When FeSi-type AlPt (+2.4% [111] uniaxial strain) is calculated with hybrid DFT (HSE06) (remark: without LO-TO splitting), the highest Γ-point phonon frequency is 345 cm⁻¹.